RPBE//rev-vdW-DF2 run on Al adatom layer on the (110) face of molybdenum, 1.12 nm² cell (remark: not checked against measurements) finished: mean formation energy per adsorbate (0.9 per nm², against Al(s)) = -0.36 eV, mean formation energy per adsorbate (10.7 per nm², against Al(s)) = -0.78 eV, mean formation energy per adsorbate (12.5 per nm², against Al(s)) = -0.76 eV, mean formation energy per adsorbate (14.3 per nm², against Al(s)) = -0.73 eV